Computed values

| formula | symmetry | system | observed | functional | remark | result |
|---|---|---|---|---|---|---|
| RuIr3 | Pm-3m | (111) face, film thickness 6.6 Å | - | r2SCAN meta-GGA | - | density of states within about 0.2 eV of the Fermi energy 1.188 states/eV per atom |
| BeAg2SnS4 | I-4 | (100) face, film thickness 8.4 Å | - | DFT (PBEsol) | - | electron affinity 3.97 eV |
| LiCuIn4P2S4 | Pmn2_1 | - | - | PET-OMat-S (machine-learned potential) | - | volume per atom 23.7 Å³/atom |
| Zr2TiPt4Si4 | Immm | - | - | HSE06 hybrid DFT | - | density of states within about 0.4 eV of the Fermi energy 0.182 states/eV per atom; Zr3Pt4Si4–Ti3Pt4Si4 mixing energy (Immm endmembers as reference) 39.30 meV per atom |
| PdAu2 | R-3m | (10-11) surface, 6.1 Å film | - | HSE06 hybrid DFT | - | calculated electronic band gap 0.00 eV |
| VWMoGe6 | Fmm2 | (100) face, film thickness 9.3 Å | - | PET-OMat-S (machine-learned potential) | - | surface energy σ 1.42 J m⁻² |
| Ba2La2CuAgO8 | Amm2 | - | - | vdW-DF-C09 | doubtful: it includes the strain energy of another functional's geometry | BaLaCuO4–BaLaAgO4 mixing energy (I4mm endmembers as reference) -6.802 meV per atom |
| ordered Cd0.4Zn0.6Te | Cm | neutral hydrogen interstitial (H_i), 30 atoms/cell | Cd0.4Zn0.6Te (alloy, zinc blende, F-43m): optical gap = 1.7 eV (film, direct; thermally evaporated, annealed at 400 C in Ar, UV-VIS-NIR spectroscopy) | N12-SX | - | calculated widest band gap in the vicinity of the Fermi level 1.157 eV; calculated E_gap (HOMO-LUMO) 1.157 eV; net spin magnetization integrated over the cell 1 μ_B |
| ordered Mo0.25W0.75Rh2 | Cm | - | - | HSE06 hybrid DFT | - | calculated electronic band gap 0.00 eV |
| Pd5SnSe | P4/mmm | neutral selenium vacancy (V_Se), vs. pure elements, 28 atoms/cell | - | HSE06 hybrid DFT | doubtful: it includes the strain energy of another functional's geometry | ΔEf 1.57 eV |
| IrIn2BiO8 | Cmmm | (010) face, film thickness 3.5 Å | - | r2SCAN meta-GGA | not the ground state | electron affinity 5.47 eV |
| ZrPd3 | I4/mmm | neutral zirconium-on-palladium antisite defect (Zr_Pd) (site 2 of 2), 32 atoms/cell | - | HSE06 hybrid DFT | - | density of states within about 0.4 eV of the Fermi energy 0.314 states/eV per atom |
| delafossite YCuO2 | R-3m | molybdenum dopant on a copper site (Mo_Cu), substitution level 1/13 | undoped YCuO2 (phase not stated): optical gap = 3.5 eV | HSE06 hybrid DFT | - | calculated widest band gap in the vicinity of the Fermi level 1.937 eV; calculated E_gap (HOMO-LUMO) 1.937 eV; net spin magnetization integrated over the cell 5 μ_B |
| TiMoSiC3 | P3m1 | neutral molybdenum-on-titanium antisite defect (Mo_Ti) (site 1 of 2), 48 atoms/cell | - | r2SCAN meta-GGA | - | average outward displacement of the defect's nearest neighbors -0.048 Å; maximum host-atom displacement 0.055 Å |
| HfNbNi2Si4 | P4mm | - | - | DFT (PBEsol) | - | a 3.590 Å; unit cell dimension c 8.697 Å; mass per unit volume 7.422 g/cm³; average distance from each atom to its closest neighbor 2.449 Å; average distance from Hf to its 12 nearest neighbors 2.808 Å |
| ordered In0.5Ga0.5P0.5As0.5 | P222_1 | - | - | r2SCAN meta-GGA | - | B0 70 GPa |
| CaMgGa2 | Fm-3m | - | - | DFT (PBEsol) | without LO-TO splitting | highest phonon wavenumber at q = 0 (without LO–TO splitting) 210 cm-1 |
| Rb2NiCl5 | I4mm | (100) face, film thickness 7.0 Å | - | DFT (PBEsol) | - | surface energy σ 0.13 J m⁻² |
| CsRbAuCl | R3m | strontium dopant on a rubidium site (Sr_Rb), substitution level 1/7 | - | r²SCAN+SOC | - | calculated widest band gap in the vicinity of the Fermi level 2.889 eV; calculated E_gap (HOMO-LUMO) 0.000 eV |
| BaGa4O7 | Pmn21 | Pb substituting for Ga (site 2 of 2), 1 in 16 | - | GW (G0W0 from r²SCAN) | doubtful | calculated widest band gap in the vicinity of the Fermi level 2.205 eV |
| ordered FeGa0.25Al0.75 | Pmmm | - | - | WC | - | ΔHf -0.25 eV atom⁻¹ |
| M-yttrium tantalate | C2/c | sodium dopant on an yttrium site (Na_Y), substitution level 1/4 | - | mBJ | - | net spin magnetization integrated over the cell 2 μ_B; maximum spin magnetic moment on a single atom 0.526 μ_B |
| Ga4Al2N3P3 | R3 | - | - | SevenNet-l3i5 (machine-learned potential) | - | ΔHf -0.38 eV atom⁻¹ |
| Sr2PbSnO6 | P2_1/c | (010) face, film thickness 8.8 Å | - | r2SCAN meta-GGA | - | VBM depth below vacuum 6.22 eV |
| Cd6S5Se | P2/m | Te substituting for Se, 1 in 4 | - | HSE06 hybrid DFT | - | substitution energy 0.81 eV |
| TiPtS3Se | Cm | neutral titanium vacancy (V_Ti), 36 atoms/cell | - | r²SCANh+SOC | doubtful | calculated widest band gap in the vicinity of the Fermi level 0.573 eV |
| Ge6S3Se2Te | Cm | - | - | DFT (PBEsol) | - | a 12.89 Å; b 3.880 Å; unit cell dimension c 11.25 Å |
| La3HfSb5 | P6_3/mcm | zirconium dopant on a lanthanum site (Zr_La), substitution level 1/12 | - | HSE06 hybrid DFT | doubtful: the average over energy may be far from the value at the Fermi level itself, and can even change the other way | density of states within about 0.4 eV of the Fermi energy 0.244 states/eV per atom |
| orthorhombic AGSe | - | - | - | AK13 | - | mh* (harmonic average over directions) 0.506 mₑ |
| La5ScZn4 | - | (110) film, about 8 Å thick, with Cu for the outermost Zn | - | DFT (PBEsol) | - | work function 2.88 eV |
| CaMnF6 | P312 | - | - | r²SCAN+rVV10 | - | maximum spin magnetic moment on a single atom 2.565 μ_B |
| BaHf4S8 | R-3m | chlorine dopant on a sulfur site (Cl_S) (site 2 of 2), substitution level 1/16 | - | SevenNet-0 (machine-learned potential) | - | substitution energy 0.46 eV |